Simulation summary

HSE06-D3//r2SCAN+rVV10 run on MgCp2 adsorbed on β-Si3N4(0001) with 6.0 OH and 6.0 NH per nm², not dissociated, surface concentration 0.67E14 cm-2 (remark: not checked against measurements; the surface is metastable, as it has a lower form) finished: adsorption energy (negative if bound) = -0.65 eV
r2SCAN+rVV10 run on GeBr₄ on α-cristobalite SiO₂(101) with 4.9 single silanols per nm², not dissociated, surface concentration 0.61E14 cm-2 finished: shortest hydrogen bond (O-H···Br, from the surface's H to the acceptor) = 2.48 Å, largest change in Br-Ge bond length on adsorption = 0.025 Å
PW6B95-D3(BJ)//ωB97X-D3(BJ) run on prereaction complex for the insertion IrCl(CO)₃(g) + SiH₂(g) → Ir(SiH₂Cl)(CO)₃(g), spin singlet (remark: not checked against measurements) finished: enthalpy at 298 K relative to the separated reactants = -155.9 kJ/mol
HSE06 run on Si, Feᵢ, charge-state-specific ground-state geometry finished: relaxation volume (charge +1, Fermi level at the valence band top) = 5.6 Å³, relaxation volume (charge +1, Fermi level at the conduction band bottom) = 2.7 Å³, slope of the formation energy with tensile biaxial strain in the (001) plane (charge +1, Fermi level at the valence band top) = -43 meV/%, slope of the formation energy with tensile strain under uniaxial stress along [110] (charge +1, Fermi level at the valence band top, minimum over orientations) = -24 meV/%, slope of the formation energy with tensile strain under uniaxial stress along [110] (charge +1, Fermi level at the valence band top, maximum over orientations) = -16 meV/%
ωB97X-D3(BJ) run on gaseous CCl4⁻, doublet, much stretched, anion of: carbon tetrachloride finished: Hirshfeld charge on the C atom = -0.08 e, least positive Hirshfeld charge on one Cl atom = -0.64 e, most positive Hirshfeld charge on one Cl atom = -0.10 e, Hirshfeld spin population on the C atom = 0.50, lowest Hirshfeld spin population on one Cl atom = 0.08, highest Hirshfeld spin population on one Cl atom = 0.26
r2SCAN+rVV10 run on interstitial vanadium inside the layer in free-standing monolayer 2H-MoS2 finished: most stable charge with Fermi level in mid gap = 0.00 e
optB88-vdW//r2SCAN+rVV10 run on Cu₂O(100) with 5.6×10¹⁴ cm⁻² bridging OH (copper native oxide model), reaction C6H6N* + H2O → aniline + OH* at a full inhibitor layer of aniline (bound by aniline + OH* → C6H6N* + H2O; 4.2 per nm²), 1.43 nm² surface unit cell (remark: r2SCAN+rVV10 missed its lab check on layers' densities and losses; the gaseous product is hardly bound there) finished: reaction energy (from the separated reactants to the adsorbed products) = 0.77 eV
r2SCAN run on low-density a-InGaZnO₄ (ρ = 4.75 g/cm³), Ga atom (neighbours O at 1.84, 1.87 and 1.87 Å; H at 1.62 Å; nearest metal Zn at 3.16 Å; 1.62 Å from the defect) at an O vacancy holding two H (charge 0; as two H on metals; the missing O was bonded to 2 In, 1 Ga and 1 Zn; nearest metals In at 2.0 Å, Ga at 2.3 Å, In at 2.5 Å, Zn at 2.5 Å and Zn at 3.4 Å) (remark: such values missed their lab check; a learned potential made the glass; the sign means little, as η is near 1) finished: quadrupole coupling C_Q of ⁷¹Ga = 10.6 MHz, field-gradient asymmetry η = 0.86
LDA run on yttrium and tantalum co-doped o-HfO₂ (Pbcn), dopant contents 6.25% Y and 6.25% Ta of cation sites, relaxed lattice parameters and positions (zero stress), one Hf₂₈Y₂Ta₂O₆₄ SQS, no configurational averaging (remark: not checked against measurements) finished: calculated band gap (counting any defect levels) = 4.28 eV
RPBE//rev-vdW-DF2 run on cleavage of hydrogen from surface-bound CH₃CH(CH₃)C(CH₃)CH₃, with CH₃C(CH₃)C(CH₃)CH₃ and H both staying adsorbed, on RuAl(100) terminated by aluminum finished: activation barrier from the adsorbed reactant = 1.01 eV
PBE0-D3(BJ)//ωB97X-D3(BJ) run on gas-phase dissociative ionization e⁻ + Mo(OMe)4 → Mo(OMe)3⁺ + OCH3 + 2 e⁻ (remark: not checked against measurements; a ground state's spin is unsure) finished: thermochemical threshold energy at 0 K = 9.52 eV
LDA run on NaCl-type Al₀.₆₇Sc₀.₃₃N with Gd substituting 2.08% of the cations, relaxed lattice parameters and positions (zero stress), one Al₃₁Sc₁₆GdN₄₈ SQS, no configurational averaging (remark: the same calculation in r2SCAN+rVV10 missed its lab check) finished: energy relative to the wurtzite phase = 28.9 meV per formula unit
r2SCAN on r2SCAN+rVV10 geometries run on clean Rh(111) surface, C atom (in CH3; bonded to 3 H, and to 2 Rh of the surface; one of 2 alike) of reacted SiMe3(NHSiMe3) (split into C4H13NSi2 (on Rh) and 2 × CH3 (on Rh)), surface coverage 1.01 nm⁻² (remark: other products may be lower) finished: Bader charge of C (ground state) = -0.32 e, Bader charge of C (with the core hole, counting its charge) = -1.07 e, adsorbate's gain of Bader electrons with the core hole (which overstates the charge transfer) = 0.80, range of the initial-state C 1s shifts over the like atoms (highest less lowest) = 0.06 eV
ωB97X-D3(BJ) run on the gas-phase oxidative addition Ni(PF3)3 + HI → NiHI(PF3)3 finished: transition-state entropy at 298 K and 1 bar (relative to the separated reactants, singlet path, step 2 of 2) = -152.3 J/(mol K), zero-point contribution to the transition-state enthalpy (relative to the separated reactants, singlet path, step 2 of 2) = 4.4 kJ/mol
HSE06 on r2SCAN geometries run on In-Ga-O in the amorphous phase (In:Ga at. ratio 3:1), O atom (neighbours Ga at 1.84 Å (which has 3 O), Ga at 1.92 Å (4 O), In at 2.26 Å (6 O); 2.2 Å from the defect) at an O vacancy (charge +1; the missing O was bonded to 1 In and 2 Ga; nearest metals Ga at 1.7 Å, In at 2.1 Å, Ga at 2.1 Å, Ga at 3.2 Å and In at 3.2 Å) (remark: not checked against measurements; a learned potential made the glass; this form is never the stable one in HSE06) finished: isotropic ¹⁷O hyperfine coupling = -48.6 MHz, principal ¹⁷O hyperfine value (smallest in size) = -35.8 MHz, principal ¹⁷O hyperfine value (middle in size) = -36.3 MHz, principal ¹⁷O hyperfine value (largest in size) = -73.6 MHz
PBEsol ΔSCF on r2SCAN geometries run on amorphous HfO2 between TiN(001) electrodes with 5.2 more O per nm², N atom (bonded to 5 Ti at 2.04 to 2.15 Å; 3.5 Å from the defect's centre; in the electrode's outer plane) at Si on Hf's site (3.1 Å into the amorphous HfO2 from the electrode's outer plane) in a stack (remark: atoms' shifts narrowly missed their lab check; one small model of the interface; the stack has a lower, rebuilt form) finished: core-level N 1s binding energy (from the Fermi level, calibrated to one measured line) = 396.62 eV, core-level N 1s binding-energy shift (relative to the mean line inside the electrode without the defect) = -0.87 eV, initial-state part of the N 1s shift (relative to the mean line inside the electrode without the defect) = -0.77 eV, final-state (screening) part of the N 1s shift (relative to the mean line inside the electrode without the defect) = -0.10 eV
r2SCAN + transition-state theory with r2SCAN vibrations run on ScAl₃ [Pm-3m], V_Al-V_Sc divacancy (remark: this method missed its lab check on diffusion in compounds; a lower path may exist) finished: log10 of the defect's own diffusion coefficient in cm²/s at 300 °C = -18.4
RPBE//r2SCAN+rVV10 run on bare Ru(0001), reaction Si(OH)(OtBu)3 → C12H27O4Si* + H* (by O-H scission; Si(OH)(OtBu)3 = tris(tert-butoxy)(hydroxy)silane), 1.01 nm² cell (remark: r2SCAN+rVV10 missed its lab check on barriers; crowded by its periodic images) finished: activation barrier (from the adsorbed state) = 1.05 eV, transition-state energy (relative to the separated reactants) = 1.70 eV
ωB97M-V//ωB97X-D3(BJ) run on electron-attachment-induced cleavage of vapor-phase MoHF₄ into neutral MoF₄ and the atomic hydrogen anion (remark: not checked against measurements) finished: thermochemical threshold energy at 0 K = 0.97 eV
LDA run on anatase TiO2 with 1 In for Ti and 1 Sb for Ti in 8 formula units, lowest arrangement found, stress-free, space group P1, the ideal anatase cell's axes a ≤ b, single domain at 0 K and fixed strain (remark: the same calculation in r2SCAN+rVV10 missed its lab check; the cell is polar, so this may be a frozen ferroelectric's response) finished: permittivity between fields of ±1 MV/cm (along b) = 48.3, polarization induced by 1 MV/cm (along b, in the stiffer sense) = 4.07 μC/cm², energy density stored at 1 MV/cm (along b, in the stiffer sense) = 1.95 J/cm³, polarization induced by 1 MV/cm (along b, in the softer sense) = 4.31 μC/cm², energy density stored at 1 MV/cm (along b, in the softer sense) = 2.11 J/cm³
transition-state theory on PBEsol with r2SCAN+rVV10's prefactor run on one Ir adatom on Ir(111) with substitutional Mg at x = 0.25 in the first atomic layer (remark: not checked against measurements; the added element's arrangement is assumed) finished: rate per path of hopping in the easiest direction (25 °C) = 9.2e-12 s⁻¹, rate per path of hopping in the easiest direction (100 °C) = 4.7e-07 s⁻¹, rate per path of hopping in the easiest direction (250 °C) = 0.11 s⁻¹, rate per path of hopping in the easiest direction (400 °C) = 100 s⁻¹
HSE06 run on InP, V_In, charge 0, spin 1/2, about Cs symmetry, nucleus: P with 4 In at 2.55 to 2.59 Å, 2.59 Å from the atom with the most spin (remark: a lower, rearranged state exists; the state is in doubt; the isotropic part lacks core polarization) finished: principal ³¹P hyperfine value (smallest in size) = 138 MHz, principal ³¹P hyperfine value (middle in size) = 140 MHz, principal ³¹P hyperfine value (largest in size) = 192 MHz
HSE06 run on orthorhombic Pca2₁ HfO₂ with Zr on 25% of cation sites, the dopants ordered in consecutive neighbouring cation planes perpendicular to the polar phase's b axis, Hf₂₄Zr₈O₆₄ supercell, zero stress finished: mean static permittivity (at fixed strain) = 21.7, static permittivity along the long axis a (at fixed strain) = 19.0, static permittivity along b (at fixed strain) = 23.5, static permittivity along the polar axis c (at fixed strain) = 22.5
LAK on r2SCAN geometries run on SnO₂:Sb (P42/mnm, 2.08% of Sn sites, [Sb] = 5.7×10²⁰ cm⁻³), regularly spaced neutral dopants, constrained to the pristine r2SCAN cell, no SO coupling (remark: not checked against measurements) finished: band velocity relative to the undoped band's (corrected for the array's band folding, at the Fermi surface) = 1, spectral weight kept by the unfolded band (at the Fermi surface) = 95 %, share of the band on Sb (at the Fermi surface) = 4.5 %, share of the band on the replaced atom before doping (at the Fermi surface) = 1.2 %
rev-vdW-DF2 run on elementary step SiH₃SiH₂SiH₂* → SiH₃SiH₂* + SiH₂* on CoSi(100) with mixed Co/Si termination (remark: not checked against measurements; an adsorbate has partly split) finished: reaction energy (each species adsorbed separately) = 0.03 eV
HISS run on near-interface regular Ga–O bond, a-HfO₂ on a-InGa₃Zn₂O₈, 2.2 Å into the amorphous InGa3Zn2O8 from interface 1, total charge 0, reaction: Ga-O + H2 → Ga-H + H-O (remark: one path at one site in one model; the bonds that change differ from those named; not checked against measurements) finished: forward barrier = 1.39 eV, reverse barrier = 1.59 eV, reaction energy (final less initial state) = -0.20 eV
r2SCAN+rVV10 run on NaCl-type AlN with Y substituting 8.33% of the cations, relaxed lattice parameters and positions (zero stress), one Al₄₄Y₄N₄₈ SQS, no configurational averaging (remark: this method missed its lab check) finished: energy relative to the wurtzite phase = 336.8 meV per formula unit
r2SCAN + SOC run on Pd₃NaH₂ [Cmmm], at the r2SCAN equilibrium geometry, lattice constants ordered c < a < b finished: product ρλ of resistivity and mean free path (constant mean free path, along a) = 24.5 ×10⁻¹⁶ Ω m², product ρλ of resistivity and mean free path (constant mean free path, along b) = 18.6 ×10⁻¹⁶ Ω m², product ρλ of resistivity and mean free path (constant mean free path, along c) = 10.4 ×10⁻¹⁶ Ω m², product ρλ of resistivity and mean free path (constant mean free path, from the conductivity's mean over directions) = 15.7 ×10⁻¹⁶ Ω m²
optB88-vdW on rev-vdW-DF2 geometries run on bare (001)-oriented monoclinic WO₃ surface, ordered monolayer of the sulfonic acid C10H5F17O3S (R-SO3H → RSO3* + H*, R = 1H,1H,2H,2H-perfluorodecyl, H* on a surface anion) (remark: not checked against measurements; a small difference, which magnifies errors; at one density or more, protons moved, so the layer isn't quite the equation's product) finished: reaction energy per added molecule (on going from 1.84 to 3.69 per nm², negative if favourable) = -2.9 eV
rev-vdW-DF2//r2SCAN+rVV10 run on clean W(110) surface, reaction Mo(NtBu)2(NMe2)2 → Mo(NtBu)(NMe2)2* + NtBu* (Mo(NtBu)2(NMe2)2 = bis(tert-butylimido)bis(dimethylamido)molybdenum) at a full inhibitor layer of butanal (bound by butanal → C4H7O* + ½ H2; 4.0 per nm²), 1.48 nm² surface unit cell (remark: not checked against measurements; from a constrained structure, not a true saddle; its electronic state is in doubt) finished: transition-state energy (relative to the separated reactants) = 6.29 eV, activation barrier (from the adsorbed state) = 6.85 eV, shift of the transition-state energy by the inhibitor (inhibited less uninhibited surface, each at its best site) = 10.75 eV
r2SCAN + T-matrix and Boltzmann transport run on zinc-blende BP [F-43m], Hf on B's site, charge +1, Hf relaxed off the site, no free-carrier scattering, 1e20 defects/cm³ (remark: this method missed its lab check on dopants that give free carriers) finished: mean phonon-defect scattering rate (1.5 THz) = 1.8 ns⁻¹, mean phonon-defect scattering rate (2 THz) = 10 ns⁻¹, mean phonon-defect scattering rate (3 THz) = 520 ns⁻¹, mean phonon-defect scattering rate (4 THz) = 170 ns⁻¹, mean phonon-defect scattering rate (6 THz) = 110 ns⁻¹, mean phonon-defect scattering rate (8 THz) = 170 ns⁻¹
r2SCAN-D4//ωB97X-D3(BJ) run on the gas-phase oxidative addition CuCl + SiH2Cl2 → Cu(SiH2Cl)Cl2 (remark: the same calculation in ωB97M-V missed its lab check on transition metals' reaction enthalpies; a species has a lower, rearranged form; a species is a high-lying triplet, not what would really form) finished: reaction enthalpy at 298 K = 120.4 kJ/mol